hafnium palladium sulfide (HfPdS4) [No. 10] was studied in LAK, where its hole mass (harmonic mean over directions) equals 0.651 m_e. Within GFN1-xTB (tight binding), 2H-Si0.5Ge0.5 (uniaxial ε_[1-100] = +2%, ε⊥ = 0) is found to have a lowest optical phonon at the zone centre (negative if imaginary) of 63.89 cm⁻¹.